amorphous SiO₂ with 4.1 OH per 100 Å² of surface, reaction O-[C4H12NSi]* + Ru(EtCp)(dmpd) → O-Ru(EtCp)* + [C4H12NSi]dmpd (Ru(EtCp)(dmpd) = (2,4-dimethylpentadienyl)(ethylcyclopentadienyl)ruthenium) at a full inhibitor layer of bis(dimethylamino)dimethylsilane (bound by SiMe2(NMe2)2 + H* → SiC4H12N* + C2H7N; 2.1 per nm²), 1.45 nm² cell by rev-vdW-DF2//r2SCAN+rVV10 (remark: not checked against measurements; from a constrained structure, not a true saddle; one patch of a glass that a learned potential made; the slab has a lower form) -> apparent activation energy relative to the separated reactants 3.30 eV, ΔE‡ (from the adsorbed state) 4.06 eV